Computed values

PBE0-D3(BJ) predicts that the gas-phase reaction ZnMe2 + H2O → ZnMe(OH) + CH4 (remark: not checked against measurements) has a reaction enthalpy at 298 K of -59.8 kJ/mol and a reaction entropy at 298 K and 1 bar of 2 J/(mol K).

ωB97M(2)//PBE0-D3(BJ) predicts that the gas-phase reaction SiH3Cl + H2O → SiH3(OH) + HCl has a reaction enthalpy at 298 K of 4.3 kJ/mol.

ωB97M(2)//PBE0-D3(BJ) gives the gas-phase reaction TiCp(NMe2)3 + NH3 → Ti(NH2)(NMe2)3 + CpH (remark: not checked against measurements) a reaction enthalpy at 298 K of 83.0 kJ/mol.

RPBE//PBE0-D3(BJ) gives the gas-phase reaction SiH3CH3 → CH4 + SiH2 (remark: not checked against measurements) a reaction enthalpy at 298 K of 203.4 kJ/mol.

r²SCAN-D4//PBE0-D3(BJ) predicts that the gas-phase reaction As(OtBu)3 → As(OH)(OtBu)2 + Me2C=CH2 (remark: not checked against measurements) has a reaction enthalpy at 298 K of 56.6 kJ/mol.

ωB97M-V//PBE0-D3(BJ) predicts that the gas-phase reaction Rh(thd)(cod) + NH3 → Rh(NH2)(cod) + Hthd (cod: 1,5-cyclooctadiene, thd: 2,2,6,6-tetramethyl-3,5-heptanedionato) (remark: not checked against measurements) has a reaction enthalpy at 298 K of 181.4 kJ/mol, a Gibbs energy of reaction at 298 K and 1 bar of 163 kJ/mol, a Gibbs energy of reaction at 500 K and 1 bar of 149 kJ/mol and a Gibbs energy of reaction at 700 K and 1 bar of 134 kJ/mol.

optB88-vdW//PBE0-D3(BJ) predicts that the gas-phase reaction SiH(CH3)3 → Si(CH3)3 + H (remark: not checked against measurements) has a reaction enthalpy at 298 K of 384.1 kJ/mol.

ωB97M-V//ωB97X-D3(BJ) gives the gas-phase reaction Al(CH3CH(CH3)O)(CH3)2 + SiH3OH → Al(CH3CH(CH3)O)(OSiH3)(CH3) + CH4 (second reactant: a molecular model of a lone silanol, in its smallest model; surface modeled: silica) (remark: not checked against measurements) a reaction enthalpy at 298 K of -166.8 kJ/mol, a Gibbs energy of reaction at 100 °C and 1 bar of -149.9 kJ/mol, a Gibbs energy of reaction at 200 °C and 1 bar of -144.6 kJ/mol, a Gibbs energy of reaction at 300 °C and 1 bar of -139.0 kJ/mol and a Gibbs energy of reaction at 400 °C and 1 bar of -133.2 kJ/mol.

RPBE//PBE0-D3(BJ) gives the gas-phase reaction Al(CH3CH(CH2)CH3)2(CH3) → Al(CH3CH(CH2)CH3)(CH3)2 + CH3CHCH2 (remark: not checked against measurements) a reaction enthalpy at 298 K of 34.9 kJ/mol.

CCSD(T)//PBE0-D3(BJ) gives the gas-phase reaction TaH5 + H2O → TaH4(OH) + H2 (remark: not checked against measurements) a reaction enthalpy at 298 K of -203.5 kJ/mol.

CCSD(T)//PBE0-D3(BJ) predicts that the gas-phase reaction CH3OH → HCHO + H2 (remark: not checked against measurements) has a reaction enthalpy at 298 K of 91.3 kJ/mol.

ωB97M-V//PBE0-D3(BJ) in PySCF gives the gas-phase reaction SiMe3Cl + NH3 → SiMe2Cl(NH2) + CH4 a reaction enthalpy at 298 K of -63.3 kJ/mol.

RPBE//PBE0-D3(BJ) gives the gas-phase reaction Al(MeCp)I2 → AlI2 + MeCp (remark: not checked against measurements) a reaction enthalpy at 298 K of 237.5 kJ/mol.

optB88-vdW//PBE0-D3(BJ) gives the gas-phase reaction AlH(CH3)F → AlHF + CH3 (remark: not checked against measurements) a reaction enthalpy at 298 K of 327.1 kJ/mol.

PBE0-D3(BJ) predicts that the gas-phase reaction BCl2(NHEt) → BHCl2 + HN=CHMe (remark: not checked against measurements) has a reaction enthalpy at 298 K of 234.7 kJ/mol and a reaction entropy at 298 K and 1 bar of 164 J/(mol K).

optB88-vdW//PBE0-D3(BJ) gives the gas-phase reaction Al(N(CH3)2)Br2 → AlBr2 + N(CH3)2 (remark: not checked against measurements) a reaction enthalpy at 298 K of 354.5 kJ/mol.